Relaxed structures from a DFT study of S on P's site at the In core of the perfect 60° dislocation in InP (F-43m)

They can include metastable forms and reference structures, such as a clean host or a free molecule. Learned potentials proposed many of the starting structures, and made any amorphous part.

The defect in the dipole's cell (In288P287S, charge +1), relaxed in r2SCAN:
576
Lattice="19.6787 -20.5315 -0.9592 23.5939 20.5315 0.4259 0 0 16.707" pbc="T T T"
P 23.936 -3.846 -0.062
In 19.051 -2.976 -0.067
In 26.345 -2.992 -0.059
P 16.711 -3.882 0.04
P 21.714 -7.255 0.125
P 29.09 -7.192 0.137
In 24.119 -6.409 0.091
P 31.572 -3.572 0.09
P 21.514 -17.534 0.213
In 23.974 -16.658 0.205
P 24.137 -14.091 0.225
In 26.584 -13.259 0.229
P 26.642 -10.671 0.192
In 21.78 -9.816 0.201
In 29.077 -9.809 0.217
In 16.909 -6.419 0.208
In 31.515 -6.236 0.192
P 11.419 -0.628 0.238
In 16.813 -16.678 0.272
P 16.95 -14.125 0.339
In 19.348 -13.239 0.264
P 19.38 -10.684 0.262
In 14.625 -9.846 0.399
P 14.551 -7.318 0.41
In 34.196 -2.916 0.412
P 12.241 -10.71 0.537
In 12.062 -3.08 0.457
In 9.828 -6.609 0.644
P 42.135 -0.468 0.588
In 37.485 0.433 0.616
P 35.006 -0.43 0.686
P 7.412 -7.325 0.769
P 9.802 -4.124 0.804
P 38 2.956 0.772
In 5.354 -2.931 0.934
In 33.518 4.099 0.923
In 35.861 7.31 0.89
P 33.424 6.585 1
P 6.036 -0.447 1.143
In 1.317 0.465 1.109
S 31.076 3.246 1.138
In 31.018 10.695 1.109
In 8.57 0.386 1.165
P 9.212 2.899 1.194
In 28.641 7.372 1.178
P 28.62 9.888 1.211
In 11.795 3.604 1.276
P 11.773 6.252 1.254
P 26.304 6.431 1.305
In 14.187 7.205 1.319
P 14.208 9.823 1.256
P 21.485 9.812 1.342
In 16.644 10.668 1.325
In 23.88 10.694 1.309
P 23.95 13.249 1.348
P 16.725 13.254 1.328
In 26.343 14.154 1.3
P 16.857 2.953 1.441
In 26.433 3.894 1.354
P 19.115 6.388 1.381
In 21.515 7.251 1.369
In 19.172 14.089 1.369
P 19.4 16.653 1.438
P 26.542 16.701 1.397
In 21.859 17.544 1.441
P 14.921 -0.557 1.464
P 24.107 2.957 1.466
In 19.261 3.823 1.47
In 17.261 0.402 1.629
P 22.165 -0.464 1.719
P 29.338 -0.382 1.704
In 24.525 0.425 1.706
P 20.283 -3.85 2.041
In 22.663 -2.991 2.001
P 27.687 -3.789 2.068
In 15.501 -3.004 2.109
In 30.126 -2.891 2.116
In 31.442 0.847 2.134
P 25.38 -7.238 2.191
In 20.489 -6.401 2.206
In 27.802 -6.377 2.208
In 20.356 -16.659 2.306
P 20.524 -14.101 2.347
In 22.942 -13.231 2.313
P 22.994 -10.664 2.29
P 30.277 -10.727 2.317
In 25.416 -9.816 2.273
P 18.111 -7.275 2.296
P 32.73 -7.166 2.304
P 17.932 -17.571 2.352
In 15.812 -13.228 2.437
In 18.193 -9.82 2.354
P 15.808 -10.693 2.476
In 13.365 -6.475 2.512
In 35.202 -6.397 2.455
P 13.221 -3.957 2.523
P 35.389 -3.814 2.509
In 11.055 -9.899 2.644
In 37.909 -2.999 2.57
P 11.017 -7.396 2.714
P 38.558 -0.489 2.704
In 41.016 0.431 2.683
In 34.123 0.707 2.803
In 6.285 -6.436 2.876
In 8.773 -3.172 2.921
In 36.964 3.934 2.87
P 6.371 -3.904 3.003
P 34.549 3.189 3.007
P 37.013 6.456 2.964
In 32.271 7.392 3.123
P 2.443 -0.429 3.193
In 4.915 0.464 3.227
P 29.872 6.588 3.249
P 32.221 9.897 3.181
P 9.522 -0.731 3.284
P 5.477 2.993 3.251
In 7.989 3.796 3.278
In 29.844 4.105 3.303
P 8.104 6.381 3.282
In 10.569 7.182 3.33
In 13.004 10.738 3.33
In 27.441 10.734 3.314
In 13.556 0.256 3.426
P 13.138 2.839 3.387
P 27.622 2.994 3.444
P 15.451 6.367 3.424
In 25.105 7.287 3.403
P 17.862 9.808 3.419
P 25.067 9.833 3.392
In 20.28 10.664 3.433
P 27.481 13.267 3.376
In 22.779 14.112 3.445
In 15.553 3.779 3.498
In 22.891 3.842 3.543
P 22.733 6.395 3.461
In 17.872 7.231 3.46
P 20.363 13.23 3.454
P 23.007 16.668 3.522
In 25.429 17.589 3.497
P 20.516 2.965 3.577
P 18.542 -0.459 3.76
P 25.757 -0.476 3.831
In 20.913 0.422 3.771
In 28.072 0.483 3.77
P 23.933 -3.85 4.115
In 19.052 -2.976 4.109
In 26.342 -2.997 4.123
P 16.711 -3.881 4.216
P 21.713 -7.257 4.301
P 29.09 -7.191 4.314
In 24.118 -6.412 4.268
P 31.573 -3.569 4.268
P 21.513 -17.534 4.389
In 16.807 -16.678 4.447
In 23.973 -16.658 4.381
P 24.137 -14.09 4.401
In 26.584 -13.259 4.405
In 19.347 -13.24 4.44
P 19.379 -10.685 4.438
P 26.643 -10.671 4.368
In 21.779 -9.817 4.377
In 29.078 -9.808 4.392
In 16.91 -6.417 4.385
In 31.517 -6.235 4.367
P 11.419 -0.629 4.415
P 16.948 -14.125 4.515
In 14.628 -9.842 4.577
P 14.553 -7.315 4.587
In 12.062 -3.081 4.633
In 34.195 -2.901 4.586
P 12.247 -10.707 4.715
In 9.828 -6.61 4.822
P 42.136 -0.468 4.764
In 37.471 0.436 4.8
P 7.412 -7.326 4.946
P 34.982 -0.411 4.873
P 37.993 2.958 4.947
P 9.802 -4.124 4.981
In 5.354 -2.931 5.111
In 33.452 4.081 5.135
In 35.869 7.313 5.073
P 31.116 3.143 5.247
P 33.447 6.58 5.188
P 6.036 -0.447 5.32
In 8.57 0.386 5.342
In 1.317 0.466 5.285
In 31.019 10.694 5.289
P 9.212 2.899 5.371
P 11.774 6.252 5.431
In 28.652 7.367 5.369
P 14.208 9.823 5.433
P 28.621 9.884 5.389
In 11.795 3.604 5.454
In 26.434 3.88 5.545
P 26.312 6.423 5.481
In 14.187 7.205 5.496
In 21.515 7.25 5.548
P 21.486 9.811 5.52
In 16.644 10.668 5.502
In 23.881 10.694 5.488
P 23.95 13.249 5.525
P 16.726 13.254 5.505
In 19.172 14.089 5.546
In 26.344 14.153 5.479
P 14.921 -0.557 5.64
P 16.857 2.953 5.618
P 24.102 2.955 5.644
In 19.262 3.822 5.648
P 19.115 6.387 5.558
P 19.4 16.653 5.614
P 26.542 16.7 5.574
In 21.86 17.544 5.618
In 17.261 0.402 5.805
P 22.159 -0.467 5.895
P 29.319 -0.431 5.89
In 24.519 0.422 5.886
P 20.281 -3.852 6.218
P 27.676 -3.811 6.247
In 22.662 -2.993 6.178
In 15.501 -3.004 6.286
In 30.116 -2.914 6.299
In 31.418 0.825 6.267
In 25.413 -9.823 6.45
P 25.373 -7.248 6.368
In 20.489 -6.402 6.383
In 27.795 -6.391 6.386
P 17.93 -17.57 6.527
In 20.354 -16.659 6.482
P 20.522 -14.102 6.523
In 22.941 -13.234 6.49
P 22.991 -10.668 6.467
P 30.277 -10.726 6.493
In 18.193 -9.821 6.531
P 18.111 -7.276 6.473
P 32.73 -7.165 6.48
In 15.813 -13.23 6.616
In 35.201 -6.392 6.629
P 15.81 -10.694 6.653
In 13.364 -6.475 6.69
P 13.221 -3.957 6.7
P 35.388 -3.809 6.681
In 37.908 -2.997 6.746
In 11.054 -9.902 6.82
P 11.017 -7.398 6.891
P 38.56 -0.488 6.878
In 41.016 0.432 6.857
In 34.064 0.69 7.017
In 6.285 -6.437 7.053
In 8.773 -3.172 7.098
In 36.958 3.928 7.054
P 37.017 6.451 7.144
P 6.371 -3.905 7.18
P 34.561 3.17 7.19
In 32.26 7.385 7.293
P 2.443 -0.429 7.37
In 4.914 0.464 7.403
P 5.476 2.994 7.428
In 29.919 4.039 7.355
P 29.875 6.547 7.426
P 32.221 9.892 7.359
P 9.523 -0.731 7.461
In 7.988 3.796 7.454
P 8.103 6.381 7.458
In 10.569 7.182 7.507
In 13.004 10.739 7.506
In 27.444 10.73 7.493
In 13.557 0.256 7.604
P 13.139 2.839 7.564
P 27.649 3.004 7.625
P 15.452 6.367 7.601
P 22.736 6.394 7.638
In 17.873 7.231 7.638
In 25.111 7.282 7.577
P 17.862 9.808 7.596
P 25.069 9.83 7.568
In 20.281 10.664 7.61
P 20.363 13.23 7.631
P 27.482 13.264 7.554
In 22.779 14.112 7.622
In 15.554 3.779 7.676
In 22.892 3.84 7.724
P 23.007 16.668 7.699
In 25.429 17.589 7.674
P 20.516 2.964 7.755
P 18.541 -0.46 7.937
In 20.911 0.421 7.949
In 28.064 0.489 7.938
P 25.752 -0.48 8.007
P 23.931 -3.852 8.292
In 19.051 -2.976 8.286
In 26.34 -2.999 8.299
In 24.116 -6.414 8.445
P 16.711 -3.881 8.393
P 31.574 -3.576 8.446
P 26.642 -10.673 8.545
P 21.711 -7.258 8.478
P 29.09 -7.195 8.491
In 31.516 -6.236 8.546
P 21.511 -17.534 8.566
In 16.811 -16.679 8.627
In 23.972 -16.658 8.558
P 24.136 -14.091 8.578
In 26.583 -13.261 8.582
In 19.348 -13.24 8.618
P 19.379 -10.685 8.616
In 21.779 -9.818 8.554
In 29.077 -9.811 8.57
In 16.91 -6.418 8.561
P 11.419 -0.628 8.592
P 16.951 -14.126 8.693
In 14.628 -9.843 8.753
P 14.553 -7.316 8.764
In 12.062 -3.081 8.81
In 34.198 -2.9 8.764
P 12.248 -10.708 8.891
P 42.135 -0.467 8.939
In 9.828 -6.611 8.998
In 37.477 0.435 8.977
P 7.412 -7.327 9.123
P 35.003 -0.422 9.056
P 38.003 2.956 9.127
P 9.802 -4.125 9.157
In 35.864 7.311 9.247
In 5.354 -2.931 9.287
In 33.451 4.072 9.302
P 31.097 3.178 9.432
P 33.446 6.574 9.359
P 6.036 -0.447 9.496
In 8.57 0.386 9.518
In 1.317 0.466 9.461
P 9.212 2.899 9.547
In 28.662 7.349 9.531
In 31.018 10.692 9.463
In 11.795 3.604 9.63
P 11.773 6.252 9.607
P 14.208 9.823 9.609
P 28.624 9.871 9.564
In 26.448 3.878 9.711
P 19.117 6.387 9.735
P 26.315 6.42 9.658
In 14.187 7.205 9.672
In 21.519 7.249 9.725
P 21.487 9.81 9.697
In 16.643 10.669 9.677
In 23.883 10.692 9.664
P 23.951 13.247 9.702
P 16.724 13.255 9.68
In 19.171 14.09 9.722
In 26.344 14.152 9.655
P 14.922 -0.557 9.818
P 16.86 2.954 9.796
P 24.112 2.956 9.822
In 19.265 3.822 9.827
P 19.399 16.654 9.79
P 26.542 16.7 9.751
In 21.859 17.545 9.794
In 17.262 0.402 9.983
P 22.158 -0.468 10.072
P 29.32 -0.43 10.055
In 24.517 0.422 10.06
P 20.281 -3.852 10.395
P 27.677 -3.811 10.422
In 22.661 -2.994 10.354
In 31.421 0.843 10.369
P 25.373 -7.248 10.545
In 15.502 -3.004 10.463
In 30.115 -2.91 10.47
P 22.99 -10.668 10.644
In 25.412 -9.824 10.627
P 18.11 -7.276 10.65
In 20.488 -6.403 10.56
In 27.795 -6.391 10.562
P 17.931 -17.57 10.708
In 20.354 -16.66 10.661
P 20.522 -14.102 10.701
In 22.941 -13.234 10.667
P 30.277 -10.728 10.671
In 18.192 -9.822 10.708
P 32.73 -7.168 10.657
In 15.811 -13.232 10.791
P 15.809 -10.696 10.829
In 35.201 -6.396 10.806
In 13.365 -6.475 10.866
P 13.222 -3.956 10.877
P 35.389 -3.814 10.858
In 37.908 -2.997 10.924
In 11.054 -9.901 10.994
In 41.019 0.432 11.035
P 11.017 -7.397 11.068
P 38.566 -0.489 11.056
In 6.285 -6.436 11.228
In 34.046 0.675 11.183
In 36.954 3.923 11.227
In 8.773 -3.172 11.274
P 37.016 6.448 11.318
P 6.371 -3.904 11.356
P 34.56 3.157 11.363
P 2.442 -0.429 11.546
In 29.918 4.048 11.534
In 32.262 7.385 11.458
P 32.222 9.892 11.534
P 9.523 -0.731 11.638
In 4.914 0.464 11.579
P 5.476 2.993 11.604
In 7.988 3.795 11.631
P 8.103 6.38 11.635
P 29.875 6.554 11.609
P 13.138 2.839 11.74
In 10.568 7.181 11.684
P 25.071 9.829 11.745
In 13.003 10.737 11.683
In 27.446 10.726 11.664
P 27.483 13.261 11.729
In 13.556 0.257 11.78
P 27.652 3.007 11.806
P 15.451 6.368 11.777
P 22.739 6.393 11.816
In 17.872 7.232 11.813
In 25.115 7.281 11.75
P 17.861 9.809 11.771
In 20.28 10.665 11.785
P 20.362 13.23 11.807
In 22.778 14.112 11.797
In 25.429 17.59 11.85
P 20.525 2.966 11.934
In 15.553 3.78 11.851
In 22.903 3.84 11.901
P 23.006 16.669 11.875
P 18.543 -0.459 12.115
In 20.914 0.422 12.127
In 28.067 0.491 12.097
P 25.755 -0.479 12.18
P 23.931 -3.852 12.468
In 19.052 -2.975 12.463
In 26.34 -2.999 12.472
In 24.116 -6.413 12.621
P 16.712 -3.881 12.57
P 31.574 -3.577 12.619
P 21.514 -17.534 12.743
In 23.974 -16.658 12.735
P 26.642 -10.673 12.722
In 21.778 -9.819 12.731
In 29.077 -9.811 12.746
P 21.711 -7.258 12.655
P 29.089 -7.195 12.668
In 16.91 -6.417 12.738
In 31.516 -6.237 12.721
In 16.806 -16.679 12.806
P 24.137 -14.091 12.755
In 26.584 -13.261 12.759
In 19.346 -13.241 12.795
P 19.378 -10.686 12.793
P 11.419 -0.628 12.768
P 16.948 -14.126 12.871
In 14.629 -9.842 12.929
P 14.553 -7.316 12.941
In 34.198 -2.905 12.939
In 12.062 -3.08 12.987
P 12.248 -10.707 13.066
P 42.138 -0.468 13.117
In 37.475 0.434 13.149
In 9.829 -6.609 13.173
P 35.003 -0.426 13.225
P 7.412 -7.324 13.299
P 9.802 -4.124 13.334
P 37.994 2.956 13.307
In 35.868 7.312 13.418
In 5.354 -2.931 13.464
In 33.455 4.076 13.461
P 33.448 6.576 13.528
In 1.319 0.465 13.638
P 31.105 3.171 13.62
In 31.019 10.696 13.635
P 6.036 -0.446 13.673
In 8.569 0.386 13.695
P 9.212 2.899 13.724
In 28.66 7.36 13.703
P 28.624 9.879 13.743
In 11.794 3.604 13.807
P 11.773 6.252 13.785
P 26.318 6.422 13.838
In 14.187 7.205 13.849
P 14.208 9.823 13.787
In 23.882 10.694 13.837
In 26.344 14.153 13.829
In 26.46 3.88 13.892
P 19.115 6.388 13.911
In 21.516 7.251 13.898
P 21.486 9.812 13.872
In 16.643 10.668 13.855
P 23.95 13.249 13.877
P 16.725 13.254 13.857
In 19.171 14.089 13.898
P 26.542 16.7 13.926
P 14.922 -0.557 13.994
P 16.858 2.954 13.971
P 24.124 2.959 14.005
In 19.263 3.823 14
P 19.399 16.653 13.967
In 21.859 17.544 13.971
P 29.314 -0.438 14.22
In 17.262 0.403 14.159
In 24.526 0.423 14.235
P 22.165 -0.464 14.251
In 22.663 -2.992 14.531
In 31.423 0.817 14.514
P 20.282 -3.851 14.572
P 27.676 -3.812 14.598
In 15.502 -3.004 14.64
In 30.115 -2.917 14.643
P 25.373 -7.248 14.722
In 20.489 -6.402 14.737
In 27.794 -6.392 14.738
In 20.357 -16.659 14.837
In 22.941 -13.233 14.844
P 22.99 -10.668 14.821
P 30.277 -10.727 14.848
In 25.412 -9.823 14.803
P 18.11 -7.277 14.827
P 32.729 -7.166 14.835
P 17.934 -17.571 14.882
P 20.523 -14.102 14.877
In 18.191 -9.822 14.885
In 15.807 -13.234 14.97
P 15.807 -10.697 15.006
In 13.366 -6.474 15.042
In 35.201 -6.396 14.984
P 35.389 -3.814 15.036
P 13.222 -3.955 15.053
In 37.909 -3 15.1
In 11.058 -9.897 15.169
P 11.018 -7.394 15.244
P 38.566 -0.491 15.229
In 41.021 0.431 15.211
In 6.285 -6.436 15.406
In 34.038 0.653 15.35
In 36.948 3.922 15.408
P 6.371 -3.904 15.533
In 8.773 -3.171 15.451
P 34.541 3.141 15.529
P 37.008 6.446 15.496
In 32.272 7.402 15.62
P 2.443 -0.429 15.724
In 29.9 4.095 15.656
P 32.223 9.904 15.71
P 9.522 -0.731 15.815
In 4.914 0.464 15.757
P 5.477 2.993 15.782
In 7.989 3.796 15.808
P 8.103 6.381 15.812
P 29.882 6.581 15.795
In 27.442 10.733 15.84
P 13.138 2.839 15.917
In 10.569 7.182 15.861
In 25.106 7.287 15.922
P 17.861 9.808 15.949
P 25.068 9.833 15.92
In 13.003 10.738 15.86
P 27.481 13.267 15.905
In 13.556 0.257 15.957
P 27.676 3.015 16.003
In 15.553 3.78 16.028
P 15.451 6.368 15.954
P 22.734 6.395 15.99
In 17.872 7.232 15.99
In 20.28 10.665 15.962
P 20.363 13.23 15.984
In 22.779 14.112 15.974
In 25.429 17.589 16.027
P 20.517 2.965 16.107
In 22.892 3.842 16.072
P 23.007 16.668 16.052
P 18.543 -0.459 16.291
In 20.913 0.422 16.303
In 28.085 0.496 16.27
P 25.77 -0.468 16.36
